{"compound": "Pt5AgSi", "space_group": "P4/mmm", "system": "neutral Pt vacancy (11-fold site), 28-atom cell, from the pure elements", "method": "DFT-LDA", "remark": "doubtful: it includes the strain energy of another functional's geometry", "energy of formation [eV]": 1.89}
{"compound": "Na2AcSbTe4", "space_group": "P2/m", "system": "neutral interstitial Te, relative to the pure elements, supercell of 32 atoms", "method": "BLYP", "remark": "doubtful: it includes the strain energy of another functional's geometry", "energy of formation [eV]": 1.25}
{"compound": "Pd5Ag4Zn", "space_group": "P4/mmm", "system": "neutral Ag vacancy (site 2 of 2), 40-atom cell, from the pure elements", "method": "MS-PBEl", "remark": "doubtful: it includes the strain energy of another functional's geometry", "energy of formation [eV]": 1.51}
{"compound": "HfPd9Bi2", "space_group": "P4/mmm", "system": "neutral interstitial N atom, relative to the pure elements, supercell of 24 atoms", "method": "HSE06 hybrid DFT", "remark": "doubtful: it includes the strain energy of another functional's geometry", "energy of formation [eV]": 1.51}